Calculated properties

cubic TaN(100)/cubic C(111) stack / r2SCAN+rVV10 / shortest interatomic distance across the interface: 1.49 Å
sulvanite-type Cu₃TaTe₄(100)/cubic BaSnO₃(100) heterointerface / r2SCAN+rVV10 with HSE06 band edges / band offset VBM(Cu₃TaTe₄) − VBM(BaSnO₃): 1.23 eV / band offset CBM(Cu₃TaTe₄) − CBM(BaSnO₃): 0.28 eV
hexagonal Nb₂GaC(0001)/perovskite YScO₃(110) stack / r2SCAN+rVV10 (remark: this method failed a lab check: work of separation) / work of separation: 2.16 J m-2
rhombohedral NaScO₂(0001)/cubic Cu₃VS₄(110) stack / r2SCAN+rVV10 / work of separation: 1.28 J m-2 / shortest interatomic distance across the interface: 1.93 Å / interface dipole (ID): -5.75 eV